crystal  symmetry  system  method  second-order elastic constant C44 [GPa]  Voigt-Reuss-Hill Poisson ratio ν_VRH  longitudinal sound speed in the polycrystalline material [km s⁻¹]  v_t (polycrystal) [km s⁻¹]  elastic Debye temperature θ_D [K]
CdMgO4Zn2  P-4m2, No. 115  superlattice period 1 + 1  SevenNet-l3i5 (machine-learned potential)  48.78  0.373  5.605  2.520  356.2